Simulation summary

| Crystal | System | Method | Remark | Base-10 logarithm of the unimolecular rate constant from the adsorbed state in s⁻¹ at 250 °C |
|---|---|---|---|---|
| O-MoO2Br*-bearing amorphous HfO2 surface with 6.7 OH per nm², made by O-H* + MoO2Br2 → O-MoO2Br* + HBr | reaction MoO2Br* + H2 → MoHOBr(OH)*, 10 Pa gas pressure, 1.19 nm² cell | transition-state theory on optB88-vdW//r²SCAN+rVV10 | not checked against measurements; one patch of a glass that a learned potential made; with estimated vibrations | -4.2 |
| α-cristobalite SiO2(101) with 4.9 OCH3 per nm² | reaction MoCl5 → MoCl4* + Cl* (opening one of the surface's Si-O bonds), 1.63 nm² cell, gas at 10 Pa | transition-state theory on optB88-vdW//r²SCAN+rVV10 | r2SCAN+rVV10 missed its lab check on sticking probabilities; a lower path may exist; with estimated vibrations | -16.6 |